PBE+U run on Na2NiO2F (space group P-3m1) finished: mean atomic volume = 11.0 Å3/atom